Computed values

Ru2PtPdSi4 in Pm / MACE-MPA-0 (machine-learned potential) / lowest ω_opt(Γ) (< 0 if imaginary) 87.08 cm⁻¹
ordered Hf0.5Zr0.5O2 in Cmmm, at 8 GPa / PBEsol / unit-cell parameter a 6.735 angstrom / b lattice parameter 6.747 angstrom / cell length c 3.199 angstrom / density 7.625 g/cm³ / average nearest-neighbor distance 2.055 angstrom / shortest bond length from O to its first coordination sphere 2.044 angstrom
Li4BaSe2I2 in P4/mmm / GW (G0W0@PBE) / calculated direct band gap 3.056 eV
molybdenum tetraboride in Immm, ε_biax = -1% in the (001) plane / r2SCAN / N(E) within ~0.2 eV of E_F 0.070 states/eV per atom
ordered Hf0.5Zr0.5 in P-6m2, ε_biax = +1.5% in the (0001) plane / PBEsol / calculated energy band gap 0.00 eV
Pb2BiVO6 in P4/mmm / PBEsol (remark: not the ground state) / E_f -1.41 eV atom⁻¹
ZrSn3S8, sheet, -1.2% in-plane biaxial strain / r2SCAN / average nearest-neighbor distance 2.556 angstrom / thickness d from the bottommost to the topmost atom 3.023 angstrom / shortest bond length from Zr to its first coordination sphere 2.557 angstrom / longest Zr bond length in the first coordination shell 2.606 angstrom
Tl2ZnZrS4 in C2/m, (001) in-plane biaxial strain of +3%, no out-of-plane cell relaxation / PBE / m_e* 0.61 m0
tetragonal copper cadmium germanium selenide, ε_biax = -0.75% in the (110) plane / r2SCAN / E_strained − E_unstrained 1.020 meV per atom / mean biaxial stress (tension positive) -0.854 GPa
MgAg in R-3m / SevenNet-0 (machine-learned potential) / E_f -0.14 eV atom⁻¹ [measured: MgAg (Pm-3m): formation enthalpy -9.2 kcal/mol (298 K)]
HfPdSe4 in P2/m / PBE / N(E) within ~0.2 eV of E_F 0.277 states/eV per atom
sphalerite (zinc sulphide), uniaxially strained by -2.4% along [110] / HSE06@PBE / calculated energy band gap 3.07 eV [measured: unstrained ZnS (sphalerite, F-43m): band gap 3.6 eV (at Γ)]
ScPb2BiO6 in Fm-3m / LDA / m_e* 0.41 m0
rock-salt silver(I) fluoride in Fm-3m, ε_biax = +1.5% in the (001) plane / PBE / E_strained − E_unstrained 0.665 meV per atom / mean biaxial stress (tension positive) 0.511 GPa
calcite-type ferrous carbonate, nonmagnetic calculation / PBEsol / unit-cell parameter a 4.465 angstrom / cell length c 13.83 angstrom / density 4.836 g/cm³ / average nearest-neighbor distance 1.430 angstrom [measured: FeCO3 (R-3c): density 3.84 g/cm³; FeCO3 (siderite, R-3c): a = 4.689, c = 15.373 Å]
ordered W0.5Mo0.5Si2 in P4/mmm / PBEsol / unit-cell parameter a 3.200 angstrom / cell length c 7.828 angstrom / density 8.122 g/cm³ / average nearest-neighbor distance 2.595 angstrom
β-trilithium phosphate in Pmn2_1, uniaxially strained by +0.8% along [001] / rSCAN / calculated energy band gap 6.50 eV [measured: unstrained Li3PO4 (γ, Pnma): band gap 8.0 eV (single crystal)]
InGa2AlO6 in R3 / PBE+D3 / m_e* 0.23 m0
KBiHf2O6 in Amm2 / PW91 / calculated energy band gap 3.47 eV
Co4HfZrSi4 in C2/m / PBE / shortest bond length from Si to its first coordination sphere 2.243 angstrom / longest Si bond length in the first coordination shell 2.343 angstrom
ordered In0.5Ga0.5Sb in P3m1, at 2 GPa / LDA / atomic volume 29.9 Å³/atom
GaVCGe in P3m1 / PBEsol / cell length c 13.78 angstrom / density 5.631 g/cm³ / average nearest-neighbor distance 2.095 angstrom
Tl3Br2I in P-6m2, uniaxially strained by +0.5% along [0001] / PET-OMAD-S (machine-learned potential) / atomic volume 36.9 Å³/atom
Zn2Sn3O8 in C2/m, at 4.5 GPa / PBEsol / m_e* 0.23 m0
TiRuIr2O8 in Pmmm / PBE / atomic volume 10.8 Å³/atom
sillimanite (Al2SiO5) in Pnma, ε_biax = +3% in the (100) plane / rigid-ion Morse (force field) / E_strained − E_unstrained 17.12 meV per atom / mean biaxial stress (tension positive) 8.856 GPa
PbGeAs2 in R3m / PBE+D3 (remark: doubtful: it includes the strain energy of another functional's geometry) / E_f 0.11 eV atom⁻¹
ordered Hf0.5Zr0.5N in P4/mmm / PET-OMat-S (machine-learned potential) / compression modulus 247 GPa
LiInTa2N4 in I-4m2, keeping the LiBiTa2N4 lattice / PBEsol / average nearest-neighbor distance 2.217 angstrom / ⟨d_NN⟩ (In site, 6-fold coordination) 2.287 angstrom
Sr2TiTaO6 in P4/mmm / PBE / density 6.428 g/cm³ / average nearest-neighbor distance 2.148 angstrom / unit-cell parameter a 4.010 angstrom / cell length c 8.033 angstrom / ⟨d_NN⟩ (Ti site, 6-fold coordination) 2.008 angstrom
Cd3SSeTe in Imm2 / HSE06@PBE / calculated energy band gap 1.15 eV
ordered Sb2Se1.5Te1.5 in Cm / PBE+D3(BJ) / E_f -0.15 eV atom⁻¹